Compound	Symmetry	Case	Functional	Remark	Result
reaction Sc(N(CH3)2)3* → Sc(CH3NCH2)(N(CH3)2)2* + H* on Al/Sc-terminated Al3Sc(111) precovered with 5.4 C2H5 per nm²	-	A = 2.03 nm²	rev-vdW-DF2	this method missed its lab check on clean surfaces' barriers; the barrier may be too high, as the path starts above the reactants' lowest state	activation energy (Ea) relative to the adsorbed reactant state 1.28 eV; ETS − E(gas-phase reactant) 0.33 eV
rhombohedral BaTiO3	R3m	Mo on Ti's site, with the pure elements as reservoirs	DFT-HSE06	a hybrid suits this metal reservoir poorly; not checked against measurements	formation energy in the -2 charge state with the Fermi level at the valence band maximum 10.57 eV
tetragonal SrTiO₃	-	(Va_O + Al_Ti) complex, charge +2, spin 1/2, on the O site with 4 Sr and 2 Ti at a mean 2.49 Å, about C1 symmetry, nucleus: Sr with 11 O at 2.63 to 2.88 Å, 2.78 Å from the atom with the most spin, mean of 2 alike	PBEsol on HSE06 geometries	some of the distortion may be the host's own	electric quadrupole coupling constant of strontium-87 14.4 MHz; Voronoi spin population of the atom 0.001 electrons
4H-SiC	-	Ptᵢ, 4H, neutral charge state	DFT-r2SCAN	-	Pt–C distance to the 2 nearest C neighbors 2.00 Å; force constant k of the Pt–C stretch (2 nearest C atoms) 19.7 eV/Å²; d(Pt–Si) to the closest Si atom 2.12 Å; k_stretch(Pt–Si) for the nearest Si 23.6 eV/Å²; interatomic distance r(Pt–C) to the 3rd closest C atom 2.22 Å; Pt–C stretching force constant for the 3rd nearest C atom 7.7 eV/Å²
Rh	Fm-3m	(111) cleavage through a layer of substitutional P on Rh sites, 1 P per 4 primitive in-plane unit cells (planar density 4.0 × 10¹⁴ cm⁻²), electrically neutral cell, fracture plane between layers initially 2.19 Å apart	RPBE on rescaled r2SCAN geometries	not checked against measurements	change in unrelaxed cleavage energy per P atom with respect to the pristine crystal -0.95 eV; σ_max of the rigid traction–separation curve (estimated at the r²SCAN peak position) 25.5 GPa; relative shift of the maximum traction from the pure-crystal value, estimated at the opening of maximum traction in r2SCAN -14.3 %
β-Si₃N₄(0001) functionalized with 6.0 NH₂ and 6.0 NH per square nanometer	-	reaction N-H* + BMe3 → N-BMe2* + CH4 (first ligand exchange), simulation cell of area 1.50 nm²	RPBE//r2SCAN+rVV10	not checked against measurements	energy change on reactant adsorption (adsorbed minus separated) 0.14 eV; net energy change from isolated reactants to isolated products -0.96 eV; reaction energy from isolated reactants to adsorbed products (before desorption) -0.84 eV; ΔE_des (gaseous product) -0.12 eV
Ge(100)-(2×1), with one Cl on each dimer atom, after replacing 4.7 Cl per nm² by F	-	removal of one surface atom as GeF4(g), 1.28 nm² cell	HSE06//r2SCAN+rVV10	not checked against measurements; an upper bound	lowest-energy removal cost among the sites examined, any ligands taken off the surface 3.13 eV
Ni_6/SiO₂(101) (α-cristobalite, 2.4 OSiMe3 nm⁻², 2.4 OH nm⁻²)	-	lowest in energy among the heaped or upright isomers	r2SCAN+rVV10	may include a change of the surface itself; an atom lies within the surface	shortest Ni-Ni distance in the cluster 2.25 Å; min. distance to a surface hydrogen atom 1.74 Å; Q_Bader of the cluster 0.31 e; net spin magnetization of the cluster by Hirshfeld partitioning 4.1 μB; cluster–substrate binding energy excluding the relaxation of the detached cluster (positive = bound) 2.20 eV
transition state for diffusion of C into the Ni-terminated δ-Ni2Si(100) surface	-	axes b < a < c, 1.9 C atoms/nm², between its most stable site up to 2.15 Å deep and that 2.15 to 4.3 Å deep	rev-vdW-DF2	the saddle leads to a state with a displaced host atom	Δr_max (host atoms) 1.96 Å; host-lattice strain energy 2.03 eV
GeH₃–SiH₃ + H2O (aqueous Ge–Si cleavage assisted by NH₃, SiGe cluster model)	-	direct mechanism with no adduct intermediate, 3 additional explicit waters, etchant concentration 1 mol/L	ωB97M-V/SMD//B3LYP-D4	this method missed its lab check; rough, as its top isn't a saddle; ωB97M-V's barriers for Ge and SiGe are far above those from measured etch rates	ΔE‡_elec(gas) contribution to ΔG‡ (25 °C) 148.3 kJ/mol; continuum solvation term of the activation Gibbs energy ΔG‡ at 25 °C -52.6 kJ/mol; vibrational zero-point term in the activation Gibbs energy at T = 25 °C 5.4 kJ/mol; thermal enthalpy component of the free energy barrier at 25 °C 0.3 kJ/mol; activation entropy term −TΔS‡ at 25 °C 48.8 kJ/mol
amorphous indium gallium zinc oxide with an atomic ratio of In:Ga:Zn = 4:1:1	-	In atom (with a share of the trapped electrons; neighbours O at 2.14, 2.15, 2.19 and 2.23 Å; nearest metal In at 2.87 Å; 2.23 Å from the defect) at an O vacancy (charge 0; the missing O was bonded to 3 In and 1 Zn; nearest metals In at 1.9 Å, In at 2.2 Å, Zn at 2.5 Å, In at 2.6 Å and Ga at 3.2 Å)	LAK on r2SCAN geometries	such values missed their lab check, which had only other elements; a learned potential made the glass	¹¹⁵In NQCC (C_Q) 232 MHz; electric field gradient asymmetry parameter 0.75
reaction Al(EtCp)(CH3)2* → Al(EtCp)(CH3)* + CH3* on Al-terminated NiAl(100)	-	-	RPBE//rev-vdW-DF2	-	ETS − E(gas-phase reactant) -0.51 eV
layered hexagonal AlN co-doped with 12.5 cat% Zn and 12.5 cat% Sn, held flat	-	fully relaxed, single Al₃₆Zn₆Sn₆N₄₈ SQS	DFT-PBEsol	not checked against measurements	relative energy (wurtzite phase = 0) 244.2 meV per formula unit
HfO₂(-111) (monoclinic, fluorinated, F coverage 18.3 nm⁻²)	-	surface F atom (bonded to Hf, and to Al of the adsorbate; 0.5 Å below the adsorbate-free surface's top heavy atom) beside intact adsorbed AlMe2Cl, θ = 0.76 nm⁻²	r2SCAN ΔSCF on r2SCAN+rVV10 geometries	its lab check passed, but had no case like this; the surface is metastable, as it has a lower form; a bond of the surface opens	F 1s BE (vs. E_vac of the adsorbate-free surface, one-point calibration to experiment) 692.71 eV
H-terminated diamond(001)-(2×1)	-	neutral S atom on C's site, surface supercell of 1.01 nm²	r2SCAN+rVV10	a carrier lies partly on the slab's underside; its electronic state is in doubt	Bader charge of the S atom (in the fourth atomic layer (under a dimer row)) 0.69 e; net atomic charge of S from Bader analysis, sixth layer 0.59 e; Bader charge of the S atom (in the ninth atomic layer) 0.52 e
the reaction Ir(CH2CHCH2)(CO)3* → Ir(CO)3* + CH2CHCH2* on Ir(211) precovered with 7.7 O per nm²	-	1.82 nm² cell	rev-vdW-DF2	the barrier may be too high, as the path starts above the reactants' lowest state; a lower path may have been missed	d(Ir–C) at the transition state for the bond being cleaved 2.49 Å; abs(ν_imag) at the TS, rigid slab 79 cm⁻¹; Q_ads^TS (Bader, net) -0.10 e; zero-point vibrational energy correction to the forward reaction barrier -0.04 eV
reaction Ru(Me-amd)2(CO)2* → Ru(CH3NC(CH3)NCH2)(Me-amd)(CO)2* + H* on Ru(10-15) precovered with 5.9 Si per nm²	-	1.69 nm² cell, Me-amd: N,N'-dimethylacetamidinate	rev-vdW-DF2	this method missed its lab check on clean surfaces' barriers; an adsorbed state may be short-lived	activation energy (Ea) relative to the adsorbed reactant state 0.89 eV
one Pd atom on free-standing monolayer 1H-MoTe2 with O in place of one Te of the upper face	-	where it lands from above	r2SCAN+rVV10	-	d_min(Pd–O) 2.46 Å
MoP	P-6m2	O bound to the P vacancy	PBEsol on rescaled r2SCAN geometries	not checked against measurements	log10 of the vacancy concentration per host atom required to trap 50% of the O at 100 °C -37.3; log10 of the vacancy concentration per host atom required to trap 50% of the O at 400 °C -21.0; log10 of the vacancy concentration per host atom required to trap 50% of the O at 800 °C -13.5
zinc-blende GaAs	-	(O_As + Mg_Ga) complex, most favourable atomic arrangement for each defect charge	DD-r2SCAN	-	V_rel (q = 0) -10.3 Å^3; biaxial strain coefficient of the defect formation energy ((001) plane, tensile positive), lowest value over all orientations, charge state 0 41 meV/%; biaxial strain coefficient of the defect formation energy ((001) plane, tensile positive), highest value over all orientations, charge state 0 84 meV/%; strain sensitivity of the defect formation energy under [110] uniaxial tensile stress, signed minimum over orientations (q = 0) -8 meV/%; highest slope of formation energy vs. tensile strain among defect orientations, uniaxial stress along [110], charge 0 76 meV/%
hexagonal La₂O₃	-	(Zr_La + Al_La) complex, charge +1, atom: Al with 4 O at 1.77 to 1.81 Å, part of the defect	PBEsol ΔSCF on r2SCAN geometries	such values missed their lab check, which had only other elements	Al 2p binding energy minus that of aluminum substituting for lanthanum in charge state 0 0.02 eV
unsupported (100) nanosheet comprising 8 cationic layers of t-Hf₀.₅Zr₀.₅O₂ (P42/nmc)	-	orientation given in the axes of a 3.6 × 3.6 × 5.2 Å cell, Hf planes alternating with Zr planes, 1 NH₃ per surface, in-plane cell area 37 Å²	one-shot HSE06 on r2SCAN+rVV10 orbitals and geometries	not checked against measurements; it may have no barrier to the lower form; only metastable	γ_surf (mean of both faces, relative to the crystal and free NH3 at 0 K) 0.91 J m-2; formation energy relative to monoclinic P21/c bulk and gas-phase NH₃ at 0 K 387.4 meV per cation
N_O point defect close to the interface of amorphous Al₂O₃ on amorphous InGaZnO₄	-	2-coordinated site (all Al) in amorphous Al₂O₃, 2.6 Å away from interface 2	DFT-HSE06	one site in one model; its depth differs with its charge; this method missed its lab check	isotropic 14N hyperfine splitting constant of the atom bearing the most spin density, in the +3 charge state 34.1 MHz
Al(CH₃)₂ adsorbed on the Al-terminated (110) face of Al₃Ti after preadsorption of 3.6 N(CH₃)₂ species per nm²	-	A = 1.4 nm²	rev-vdW-DF2	the layer rearranges into a higher form than its reference, and a lower one may exist; an adsorbed state may be short-lived	minimum Al-Al bond length between adsorbate and surface 2.64 Å; nearest surface Ti distance from adsorbate Al 2.88 Å; nearest surface Al distance from adsorbate C 2.30 Å; longest Al-C bond length in the adsorbate 2.16 Å; longest C-H bond length in the adsorbate 1.11 Å